Calculated properties

When rhombohedral GaIn2LuO6 in R3 is calculated with vdW-DF, the lowest ω_opt(Γ) (< 0 if imaginary) is 113.9 cm^-1.